Calculated properties

- Ta/Nb(100) (single adatom): transition-state theory on r²SCAN+rVV10 (remark: this method missed its lab check on barriers) rate constant k_hop(25 °C) per path, easiest direction 0.083 s⁻¹, rate constant k_hop(100 °C) per path, easiest direction 44 s⁻¹, rate constant k_hop(250 °C) per path, easiest direction 57000 s⁻¹, rate constant k_hop(400 °C) per path, easiest direction 3e+06 s⁻¹